First-principles data

M-phase (P21/c) HfO₂ (001) film with 6 layers of metal ions and vacuum on both sides, 2×1 cell, bare, doped with 1 Ce for Hf per 53 Å² cell, dopants in the outermost cation layer; one-shot HSE06 on r²SCAN+rVV10 orbitals and geometries (remark: not checked against measurements); ΔE_sol per Ce, C1 CeO₂ → m-HfO₂: -0.471 eV per Ce